Calculated properties

ZnCaSO (Pmm2); MACE-MPA-0 (machine-learned potential) (remark: doubtful: the cell and its end members may not have kept one structure); alloy formation enthalpy from the Pmmn parent compounds CaZnO$_2$ and CaZnS$_2$ 166.1 meV/atom